Computed values

Calculations on Mg6Cd3In (P21/m, monoclinic) with DFT-r2SCAN yield a shear modulus of elasticity of 17 GPa and a Young's modulus E of 44 GPa.

With Boltzmann equation in r²SCAN+U, we obtain for melilite-type K2CoV2O7 (remark: without scattering by spins) a lattice thermal conductivity anisotropy κ_max/κ_min at 300 K (r2SCAN+U, BTE) of 1.98, a lattice thermal conductivity along the least conductive direction at 300 K (BTE, r2SCAN+U) of 0.60 W/m-K and a κ_l,avg at T = 300 K from r²SCAN+U of 1.00 W/m-K.

Calculations on Ag3Ta7O19 (P63/m, hexagonal) with r²SCAN+rVV10 yield an atomic volume of 12.0 Å3/atom.

Calculations on Sc3IrO (Cmcm, orthorhombic) with the bands' velocities (r²SCAN, with PBEsol's spin-orbit correction) yield a r2SCAN plasma frequency of 2.04 eV.